Simulation summary

La₃RuSn (Pm3̄m) | GGA-PBEsol | lowest optical-branch frequency at the BZ center (negative for an imaginary mode) 31.68 cm-1
Rh₅PtAl₆ (Cmmm) | GGA-PBEsol | lowest optical-branch frequency at the BZ center (negative for an imaginary mode) 105.1 cm-1
Ti2Mn2VFeAl2 (P-4m2) | PET-OMat-S (machine-learned potential) | lowest optical-branch frequency at the BZ center (negative for an imaginary mode) 127.0 cm-1
NiGeO₃ (Cmcm) | rigid-ion Morse (force field) | lowest optical-branch frequency at the BZ center (negative for an imaginary mode) 40.43 cm-1
ZnSnSe (P3m1) | PET-MAD-S 1.6 (machine-learned potential) | lowest optical-branch frequency at the BZ center (negative for an imaginary mode) 22.59 cm-1
Pb₃SnSe₂Te₂ (P4mm) | PET-OMat-S (machine-learned potential) | lowest optical-branch frequency at the BZ center (negative for an imaginary mode) -67.46 cm-1
Ni₂SiGe (Fm3̄m), 12 GPa | MACE-MPA-0 (machine-learned potential) | lowest optical-branch frequency at the BZ center (negative for an imaginary mode) 134.8 cm-1
WNi₄Al₃ (I4/mmm) | GGA-PBEsol | lowest optical-branch frequency at the BZ center (negative for an imaginary mode) 67.77 cm-1
C₃H₁₂GaN (R3m), 6 GPa | r2SCAN+D3(BJ) | lowest optical-branch frequency at the BZ center (negative for an imaginary mode) -226.8 cm-1
Sc₆UO₁₂ (R3̄) | GGA-PBEsol | lowest optical-branch frequency at the BZ center (negative for an imaginary mode) 133.0 cm-1
TlTe (I4/mcm) | GGA-PBEsol | lowest optical-branch frequency at the BZ center (negative for an imaginary mode) 21.42 cm-1
BiAt3 (R-3) | r2SCAN+D3(BJ) | lowest optical-branch frequency at the BZ center (negative for an imaginary mode) 27.02 cm-1
HfTa₂C (Cmmm) | SG4 | lowest optical-branch frequency at the BZ center (negative for an imaginary mode) 109.7 cm-1
SrCd2Bi2 (P-3m1) | MACE-MPA-0 (machine-learned potential) | lowest optical-branch frequency at the BZ center (negative for an imaginary mode) 32.57 cm-1
Co₄CuPt₃ (Cm) | MACE-MPA-0 (machine-learned potential) | lowest optical-branch frequency at the BZ center (negative for an imaginary mode) 51.74 cm-1
La₄MoSbSe₂ (P2/m) | GGA-PBEsol | lowest optical-branch frequency at the BZ center (negative for an imaginary mode) -93.50 cm-1